We ran harmonic transition-state theory on r2SCAN+rVV10//rev-vdW-DF2 on CH3N(CH3)CHC(CH2)O(ads) → CH3N(CH2)CHC(CH2)O(ads) + H(ads) on Ni-terminated δ-Ni2Si(100) (axes b < a < c) (remark: the same calculation in rev-vdW-DF2 missed its lab check on barriers) and found that its log10 of the rate constant of the forward reaction in s⁻¹ at 200 °C is 4.0, its log10 of the rate constant of the forward reaction in s⁻¹ at 300 °C is 5.6, its log10 of the rate constant of the forward reaction in s⁻¹ at 400 °C is 6.7 and its log10 of the reverse rate constant in s⁻¹ at 300 °C, per site at unit coverages is 7.5.
We ran r2SCAN ΔSCF on a Ga atom (neighbours O at 1.87, 1.90, 1.93, 1.97 and 2.18 Å; nearest metal In at 2.94 Å; 2.25 Å from the defect) at interstitial H (charge +1; as a hydroxyl; nearest metals Ga at 2.3 Å, Zn at 2.4 Å, Zn at 2.5 Å, Zn at 2.6 Å and In at 3.1 Å) in In-Ga-Zn oxide (amorphous, 1:1:2 metal atomic ratio) (remark: not checked against measurements; a learned potential made the glass; without the cell's charged background, about 0.2 eV higher per unit of positive charge) and found that its Ga 2p binding energy relative to the average for gallium in the defect-free film is 0.19 eV.
We ran DD-RSH-CAM on the F(i) defect in cubic BP and found that its d_min(F–B), q = +1 is 1.45 angstrom, its d_min(F–B), q = 0 is 1.40 angstrom and its d_min(F–P), q = -1 is 2.00 angstrom.
When one Ar atom in organosilicate glass (SiCOH) with CH3/Si = 2/3 (Si27C18O45H54 model) (at one cell's bottleneck, centred 1.77 Å from the nearest atom of the undisturbed glass, closest contact Ar to H 2.46 Å) is calculated with r2SCAN+rVV10 (remark: not checked against measurements; the glass is a bond-switching model; what the saddle joins is unconfirmed; the top is approximate, as no saddle converged), the activation energy for permeation, from the gas phase to the top of the easiest path through the glass is 0.15 eV, the Ea for diffusion (highest transition state on the easiest route through the glass vs. the most stable site) is 0.37 eV and the ΔZPE (permeation barrier) is 0.01 eV.
We ran r2SCAN+rVV10//rev-vdW-DF2 on the decomposition step of surface-bound cyclic C(CHCH2)CHCHCHCH to cyclic C(CHCH)CHCHCHCH plus adsorbed H on Ir(111) (remark: the same calculation in rev-vdW-DF2 missed its lab check) and found that its reaction barrier measured from the adsorbed reactant is 0.63 eV.
We ran r2SCAN+rVV10 on (B, Y)-codoped w-AlN with B on 16.7% and Y on 16.7% of cation sites (stress-free, one quasi-random Al32B8Y8N48 cell) and found that its mean Bader charge on Al atoms is 2.49 e, its mean Bader charge on B atoms is 2.25 e, its mean Bader charge on Y atoms is 1.99 e and its mean Bader charge on N atoms is -2.37 e.
When antipolar orthorhombic (Pbca) HfO2 with Ce on 12.5% of the cation sites, with the dopants filling adjacent cation planes in turn, normal to the polar phase's c axis (stress-free, Hf28Ce4O64 cell) is calculated with HSE06 on r2SCAN+rVV10 geometries (remark: not checked against measurements), the ΔE_HOMO relative to the polar Pca2_1 phase, aligned at the anions is -0.11 eV and the CBM relative to the polar Pca21 phase's CBM, anion-aligned is -0.01 eV.
We ran HSE06 on r2SCAN geometries on cadmium-doped InAs (F-43m) with a dopant concentration of 6.6×10²⁰ atoms/cm³ (3.7% of the indium replaced) (periodic array of neutral dopants, at the undoped r2SCAN+rVV10 lattice, no spin-orbit coupling) (remark: not checked against measurements) and found that its rms hole–impurity matrix element times supercell volume at momentum transfer 0.60 Å⁻¹, 0.28 eV from the band edge is 18 eV Å³.